When Ti2W2C3 (C2/m, #12) is calculated with DFT-r2SCAN, the volume-normalised absorption cross-section of a small spherical particle in water over 400–700 nm is 12 μm²/μm³ and the volume-normalised absorption cross-section of a small spherical particle in water over 700–1350 nm is 4.2 μm²/μm³.

When Sr2Ag17 (R-3m, #166) is calculated with DFT-r2SCAN, the volume-normalised absorption cross-section of a small spherical particle in water over 400–700 nm is 52 μm²/μm³ and the volume-normalised absorption cross-section of a small spherical particle in water over 700–1350 nm is 1.6 μm²/μm³.

When Sc2Cu2In (P42/mnm, #136) is calculated with DFT-r2SCAN, the volume-normalised absorption cross-section of a small spherical particle in water over 400–700 nm is 19 μm²/μm³ and the volume-normalised absorption cross-section of a small spherical particle in water over 700–1350 nm is 5.9 μm²/μm³.

We ran DFT-r2SCAN on ScNi4Rh (F-43m) and found that its volume-normalised absorption cross-section of a small spherical particle in water over 400–700 nm is 14 μm²/μm³ and its volume-normalised absorption cross-section of a small spherical particle in water over 700–1350 nm is 3.7 μm²/μm³.

When InNbS2 (P-6m2) is calculated with DFT-r2SCAN, the volume-normalised absorption cross-section of a small spherical particle in water over 400–700 nm is 14 μm²/μm³ and the volume-normalised absorption cross-section of a small spherical particle in water over 700–1350 nm is 8.9 μm²/μm³.

We ran DFT-r2SCAN on TaRh2Zn (Fm-3m, #225) and found that its volume-normalised absorption cross-section of a small spherical particle in water over 400–700 nm is 7.9 μm²/μm³ and its volume-normalised absorption cross-section of a small spherical particle in water over 700–1350 nm is 5.8 μm²/μm³.

We ran DFT-r2SCAN on Ti7Co3 (P63mc) and found that its volume-normalised absorption cross-section of a small spherical particle in water over 400–700 nm is 11 μm²/μm³ and its volume-normalised absorption cross-section of a small spherical particle in water over 700–1350 nm is 3.8 μm²/μm³.

We ran DFT-r2SCAN on CaZn4Sn3 (P4/mmm, #123) and found that its volume-normalised absorption cross-section of a small spherical particle in water over 400–700 nm is 10 μm²/μm³ and its volume-normalised absorption cross-section of a small spherical particle in water over 700–1350 nm is 4.5 μm²/μm³.

We ran r2SCAN+rVV10 on Tl2Ag2Se3S (C2, #5) and found that its volume-normalised absorption cross-section of a small spherical particle in water over 400–700 nm is 16 μm²/μm³ and its volume-normalised absorption cross-section of a small spherical particle in water over 700–1350 nm is 4.5 μm²/μm³.

When ScZrAs2 (P4/mmm, #123) is calculated with DFT-r2SCAN, the volume-normalised absorption cross-section of a small spherical particle in water over 400–700 nm is 13 μm²/μm³ and the volume-normalised absorption cross-section of a small spherical particle in water over 700–1350 nm is 12 μm²/μm³.

We ran DFT-r2SCAN on Y3Ag4Sn4 (Immm) and found that its volume-normalised absorption cross-section of a small spherical particle in water over 400–700 nm is 12 μm²/μm³ and its volume-normalised absorption cross-section of a small spherical particle in water over 700–1350 nm is 5.0 μm²/μm³.

When Sc2PdCuIn4 (Amm2) is calculated with DFT-r2SCAN, the volume-normalised absorption cross-section of a small spherical particle in water over 400–700 nm is 13 μm²/μm³ and the volume-normalised absorption cross-section of a small spherical particle in water over 700–1350 nm is 4.5 μm²/μm³.

When Sc2Ni4ZnGa3 (P-4m2, #115) is calculated with DFT-r2SCAN, the volume-normalised absorption cross-section of a small spherical particle in water over 400–700 nm is 18 μm²/μm³ and the volume-normalised absorption cross-section of a small spherical particle in water over 700–1350 nm is 5.3 μm²/μm³.

When VNi6Ge (P4/mmm, #123) is calculated with DFT-r2SCAN, the volume-normalised absorption cross-section of a small spherical particle in water over 400–700 nm is 11 μm²/μm³ and the volume-normalised absorption cross-section of a small spherical particle in water over 700–1350 nm is 2.4 μm²/μm³.

When ScZnGa2 (P4/mmm, #123) is calculated with DFT-r2SCAN, the volume-normalised absorption cross-section of a small spherical particle in water over 400–700 nm is 9.6 μm²/μm³ and the volume-normalised absorption cross-section of a small spherical particle in water over 700–1350 nm is 4.4 μm²/μm³.

When Y6SnGe2Te3 (C2/m, #12) is calculated with r2SCAN+rVV10, the volume-normalised absorption cross-section of a small spherical particle in water over 400–700 nm is 14 μm²/μm³ and the volume-normalised absorption cross-section of a small spherical particle in water over 700–1350 nm is 5.6 μm²/μm³.